Task: estimate the rev-vdW-DF2 result for dissociation of adsorbed cyclo[CH(SiH3)CHCHCHCH] into adsorbed cyclo[CH(SiH2)CHCHCHCH] and adsorbed H on the Si-terminated ZrSi2(021) slab (axis convention c < a < b) (remark: the barrier may be too low, as DFT didn't follow the whole path).
Answer: Si-H bond length in the transition state (breaking bond) 1.90 Å, modulus of the imaginary harmonic frequency of the transition structure on a rigid slab 175 1/cm, net Bader charge on the adsorbate in the activated complex -1.74 e and change in forward activation energy on including zero-point energy -0.08 eV

Task: estimate the rev-vdW-DF2 result for the reaction SiH4* + Br* -> SiH3* + HBr* on silicon-terminated NbSi2(10-12) precovered with 6.5 Br/nm² (1.53 nm² cell) (remark: the barrier may be too high, as the path starts above the reactants' lowest state; the surface itself rearranges; the layer rearranges into a higher form than its reference, and a lower one may exist).
Answer: Si-H bond length in the transition state (breaking bond) 1.99 Å, transition-state H–Br distance for the bond being formed 1.73 Å, modulus of the imaginary harmonic frequency of the transition structure on a rigid slab 485 1/cm, net Bader charge on the adsorbate in the activated complex -0.18 e and change in forward activation energy on including zero-point energy -0.11 eV